(0001)-oriented trigonal N₁₀Si₂Ta₂Ti₅ surface (space group P3̄m1) by DFT-r2SCAN → work function 5.2 eV
monoclinic PbS₁₂Zn₁₁ (space group C2) by r²SCAN+rVV10 → density 4.55 g/cm³, energy above competing phases 25 meV/atom, cohesive energy 3.36 eV/atom
rhombohedral Hf₇Ir₂N₆ (space group R3̄m) by DFT-r2SCAN → computed band gap 0.0 eV
tetragonal AlGaGeRu₂ (space group I4₁/amd) by r²SCAN-L → magnetic moment 0.0 μB/atom
hexagonal C₃₇W₃₅ (space group P6̄m2) by DFT-r2SCAN → density 15.33 g/cm³, energy above competing phases 55 meV/atom, cohesive energy 7.90 eV/atom, states at Fermi level 0.19 per eV per atom
tetragonal B₂CS (space group I4̄2d) by DFT-r2SCAN → density 3.09 g/cm³, energy above competing phases 78 meV/atom, cohesive energy 5.94 eV/atom
trigonal Al₄C₇S₅Zr₈ (space group P3m1) by DFT-r2SCAN → magnetic moment 0.0 μB/atom
Lu5Ge3 (space group Pnma) by DFT-r2SCAN → density 9.75 g/cm³, energy above competing phases 52 meV/atom, cohesive energy 4.98 eV/atom, states at Fermi level 0.56 per eV per atom
rhombohedral CaTiO₃ (calcium titanate) (space group R3̄) by DFT-r2SCAN → density 3.73 g/cm³, energy above competing phases 49 meV/atom, cohesive energy 6.46 eV/atom [measured: CaTiO3 (orthorhombic, Pnma): density = 4.1 g/cm³]
Mg2FeRu(P2O7)2 (space group P-1) by r²SCAN+D4 → largest atomic moment 3.44 μB, magnetisation 0.00 T, lead of parallel spins over the best other order -1 meV per magnetic atom
monoclinic Bi₂O₆S (space group C2/c) by r²SCAN for the defects, against the other code's G0W0 band edges → p-type doping limit above G0W0's valence-band top 1.61 eV
trigonal Al₃La₂O₉Sr (space group P3̄m1) by DFT-r2SCAN → volume 11 Å³/atom
monoclinic CuGeMo₂Zn₂ (space group C2/m) by DFT-r2SCAN → formation energy 0.0 eV/atom
ZrIr2Pt (space group P4/mmm), (221) surface by DFT-r2SCAN → work function 4.5 eV
Zr11WC12 (space group C2/m) by DFT-r2SCAN → volume 13 Å³/atom
tetragonal Ba₂H₂Nb₇O₈ (space group I4/mmm) by DFT-r2SCAN → formation energy -2.1 eV/atom